DFT results

## LaRh3B2 (#191)
GGA-PBE results
theoretical density: 9.41 g cm⁻³
energy relative to competing phases: 14 meV/atom
E_coh: 6.32 eV per atom
DOS at the Fermi level: 0.52 per eV per atom

## CsCuO2 (#63)
r²SCAN results
theoretical density: 4.06 g cm⁻³
energy relative to competing phases: 48 meV/atom
E_coh: 3.66 eV per atom